First-principles data

Compound; System; Theory; Remark; Result
gas-phase reaction HF + Si(NH2)3 → H + SiF(NH2)3; "second reactant: a molecular model of a K centre, which is a threefold Si with an unpaired electron; surface modeled: silicon nitride"; transition-state theory with Eckart tunneling on ωB97M-V//ωB97X-D3(BJ); not checked against measurements; "high-pressure-limit log₁₀(reaction efficiency per collision) at 100 °C -9.1; high-pressure-limit log₁₀(reaction efficiency per collision) at 200 °C -8.1; high-pressure-limit log₁₀(reaction efficiency per collision) at 300 °C -7.5; high-pressure-limit log₁₀(reaction efficiency per collision) at 400 °C -6.9"
hydroxylated m-ZrO2(-111) slab carrying 4.5 bridging OH per nm²; "reaction [C2H5O]* + MoO2Cl2 → Cl* + [C2H5O]MoO2Cl at a full inhibitor layer of ethanol (bound by EtOH + OH* → C2H5O* + H2O; 4.5 per nm²), supercell area 1.33 nm², p_gas = 10 Pa"; transition-state theory on HSE06-D3(BJ)//r2SCAN+rVV10; "not checked against measurements; no saddle was found; the products lie above the transition state; with estimated vibrations"; log10 of the reactive sticking probability at 400 °C 0.0
Mo(110), with half a layer of O in threefold hollows (2×1); reaction HfCl4 → HfCl3* + Cl*, 1.12 nm² cell, gas at 10 Pa; transition-state theory on rev-vdW-DF2//r2SCAN+rVV10; "this method missed its lab check on sticking probabilities; an upper limit; no saddle was found"; log10 of the reactive sticking probability at 250 °C 0.0
gas-phase abstraction Ir(MeCp)(cod) + H → Ir(cyclo[CH2CH2CHCHCH2CHCHCH])(MeCp) + H2; cod: 1,5-cyclooctadiene; transition-state theory with Eckart tunneling on ωB97M-V//ωB97X-D3(BJ); not checked against measurements; "high-pressure-limit log₁₀(reaction efficiency per collision) at 100 °C -4.3; high-pressure-limit log₁₀(reaction efficiency per collision) at 200 °C -3.9; high-pressure-limit log₁₀(reaction efficiency per collision) at 300 °C -3.5; high-pressure-limit log₁₀(reaction efficiency per collision) at 400 °C -3.3"